Simulation summary

At the DFT (PBEsol) level, wurtzite GaN with 8.33% Sc on the cation sublattice ((0001) monodomain film, in-plane biaxial strain +1%, a single quasi-random Ga44Sc4N48 configuration) (remark: the same calculation in r2SCAN+rVV10 missed its lab check) shows a piezoelectric constant d33,f of a clamped film (along its normal) of 3.56 pm/V.
At the DFT-LDA level, ZrO2 (polar orthorhombic Pca2₁) doped with Ba on 3.12% of the cation sublattice and charge-balanced by vacancies on 1.56% of O sites (film orientation (111), biaxial strain -2%, alloy model: one Zr31BaO63 SQS, domain state: single, tensor axes: 1 = long axis, 3 = P direction from the fluorite reference) (remark: not checked against measurements) shows a piezoelectric constant d33,f of a clamped film (along its normal) of -4.10 pm/V.
At the r2SCAN+rVV10 level, wurtzite AlN with La on 8.33% of the cation sites ((0001) film at 0% biaxial strain, one quasi-random Al44La4N48 cell, single domain) (remark: this method missed its lab check) shows a piezoelectric constant d33,f of a clamped film (along its normal) of 4.46 pm/V.
At the r2SCAN meta-GGA level, Hf0.5Zr0.5O2 (polar orthorhombic Pca2₁) doped with Gd on 6.25% of the cation sublattice and charge-balanced by vacancies on 1.56% of O sites (film orientation (111), biaxial strain -3%, alloy model: one Hf15Zr15Gd2O63 SQS, domain state: single, tensor axes: 1 = long axis, 3 = P direction from the fluorite reference) (remark: not checked against measurements) shows a piezoelectric constant d33,f of a clamped film (along its normal) of -6.45 pm/V.
At the DFT-LDA level, wurtzite AlN with 4.17% B on the cation sublattice ((0001) monodomain film, in-plane biaxial strain -3%, a single quasi-random Al46B2N48 configuration) (remark: the same calculation in r2SCAN+rVV10 missed its lab check) shows a piezoelectric constant d33,f of a clamped film (along its normal) of 2.29 pm/V.
According to r2SCAN meta-GGA, wurtzite AlN with 33.3% La on the cation sublattice ((0001) monodomain film, in-plane biaxial strain -1%, a single quasi-random Al32La16N48 configuration) (remark: the same calculation in r2SCAN+rVV10 missed its lab check) has a piezoelectric constant d33,f of a clamped film (along its normal) of 3.83 pm/V.
According to r2SCAN meta-GGA, wurtzite AlN with 16.7% Sc on the cation sublattice ((0001) monodomain film, in-plane biaxial strain +3%, a single quasi-random Al40Sc8N48 configuration) (remark: not checked against measurements) has a piezoelectric constant d33,f of a clamped film (along its normal) of 13.36 pm/V.
According to DFT (PBEsol), wurtzite Al0.75Sc0.25N with Ga on 8.33% of the cation sites ((0001) film at -2% biaxial strain, one quasi-random Al32Sc12Ga4N48 cell, single domain) (remark: the same calculation in r2SCAN+rVV10 missed its lab check) has a piezoelectric constant d33,f of a clamped film (along its normal) of 5.60 pm/V.
At the r2SCAN+rVV10 level, wurtzite GaN with 8.33% Gd on the cation sublattice ((0001) monodomain film, in-plane biaxial strain -1%, a single quasi-random Ga44Gd4N48 configuration) (remark: this method missed its lab check) shows a piezoelectric constant d33,f of a clamped film (along its normal) of 2.49 pm/V.
According to DFT-LDA, wurtzite Al0.67Sc0.33N with 16.7% Y on the cation sublattice ((0001) monodomain film, in-plane biaxial strain +1%, a single quasi-random Al24Sc16Y8N48 configuration) (remark: the same calculation in r2SCAN+rVV10 missed its lab check) has a piezoelectric constant d33,f of a clamped film (along its normal) of 26.60 pm/V.